First-principles data

AlBGaN3 [P3m1] by AM05 → mean atomic volume 9.2 Å³/atom